At the r2SCAN+rVV10 level, the reaction Ge-Se + HF → Ge-F + H-Se of one molecule with one Ge-Se bond in amorphous GeSe (at one 2.4 Å bond picked for a low product, with the attacked Ge bonded to 4 Se, and the leaving Se to 2 Ge at an angle of 94° to the bond, in the product) (remark: a learned potential made the glass) shows a Bader charge of the attacked Ge of 1.37 e, a Bader charge of the leaving Se of -0.22 e, a Bader charge of the molecule's F of -0.74 e and a Bader charge of the transferred H of 0.01 e.